First-principles data

amorphous oxide with a metal composition of In:Ga:Zn = 1:4:1, O atom (bonded to 1 In and 2 Ga; 2.99 Å from the defect) at interstitial H (charge -1; as a hydroxyl; nearest metals Ga at 2.5 Å, Ga at 2.5 Å, Ga at 2.7 Å, Ga at 2.9 Å and Zn at 2.9 Å) / LAK on r2SCAN geometries (remark: such values missed their lab check; a learned potential made the glass; metals trap two of the electrons, and in HSE06 such forms are almost never as stable as charge +1; includes a lasting rearrangement of the glass) / ¹⁷O NMR quadrupolar coupling parameter C_Q: 3.94 MHz
*MoOF4 → *MoOF3 + *F on Mo(110) predosed with aluminum to 14.3 atoms nm⁻², 1.12 nm² cell / harmonic transition-state theory on optB88-vdW//rev-vdW-DF2 (remark: the same calculation in rev-vdW-DF2 missed its lab check on clean surfaces' barriers; may be too fast, as any rise to the separated fragments isn't counted) / reactive sticking coefficient at 300 °C (log10): 0.0
m-HfO2, substitutional Lu impurity at the Hf site paired with a substitutional Lu impurity at the Hf site, net spin 0 μB at charge 0 and 1 μB at charge -1, in a metastable form at charge -1 / r²SCAN (remark: one charge is never the lowest (negative U); from an extrapolated curve; such values missed their lab check) / Franck–Condon shift dFC in charge state 0, from the geometry of charge state -1: 3.54 eV
hydroxylated α-Al2O3(0001), with 15.3 bridging OH per nm², reaction O-BCl2* + H2O → O-BCl(OH)* + HCl (co-reactant's ligand exchange; following O-H* + BCl3 → O-BCl2* + HCl; the grafted B is bonded to one O of the surface), 1.37 nm² cell / RPBE//r2SCAN+rVV10 (remark: not checked against measurements) / E_ads before reaction (negative = bound): -0.26 eV / overall reaction energy ΔE (isolated reactants → isolated products): -0.50 eV / ΔE_rxn (separated reactants → separated products, best site found): -0.62 eV / pre-desorption reaction energy E_rxn (vs. separated reactants): -0.58 eV / desorption energy of the gas-phase product: 0.07 eV
BaF2 surface with (111) orientation, reaction BaH* + F* + H2(g) → BaH2* + HF(g) at a top Ba atom (originally bonded to 7 F), 1.48 nm² cell / RPBE//r2SCAN+rVV10 (remark: not checked against measurements) / reaction energy of ligand uptake: 2.32 eV
a Si dangling bond (backed by two O and one Si) near the interface of SiO2 on Si(110), 1.4 Å into the amorphous SiO2 from interface 1, total charge 0, reaction: Si-H + NH3 → Si-NH2 + H2 / HISS (remark: one path at one site in one model; an end point may not be fully relaxed; more than one step, with one saddle converged; the path dips below its start; not checked against measurements) / energy barrier from the initial state to the transition state: 0.96 eV
Rh(100) + 0.9 F/nm² (adsorbed on the bare surface), reaction F(g) → F(surface), 1.15 nm² cell / rev-vdW-DF2//r2SCAN+rVV10 (remark: r2SCAN+rVV10 missed its lab check) / ΔEr averaged over coverage from 0 to this value: -4.01 eV
4H-SiC, C antisite on the Si site paired with a substitutional Cl impurity at the C site, 4H polytype, charge +2, spin 1/2, on the hexagonal site of Si and the quasi-cubic site of C, about Cs symmetry, nucleus: Si with 4 C at 1.88 to 1.94 Å, 3.06 Å from the atom with the most spin, mean of 2 alike / PBEsol on HSE06 geometries (remark: the isotropic part lacks core polarization) / ²⁹Si isotropic hyperfine coupling constant: -33.5 MHz / anisotropic ²⁹Si hyperfine constant b (A∥ = a + 2b): -1.68 MHz